{"formula": "lithium oxide chloride", "sg": "R-3m, No. 166", "xc": "evGW0", "computed VBM–CBM gap [eV]": 8.38}
{"formula": "Hg2CrO4", "sg": "P2/c, No. 13", "xc": "HSE06 hybrid DFT", "computed VBM–CBM gap [eV]": 1.88}
{"formula": "K2Zn2O3", "sg": "P2_1/c, No. 14", "xc": "r2SCAN meta-GGA", "computed VBM–CBM gap [eV]": 2.03}
{"formula": "AcSBr", "sg": "R-3m", "case": "no spin", "xc": "r2SCAN+rVV10", "computed VBM–CBM gap [eV]": 3.68}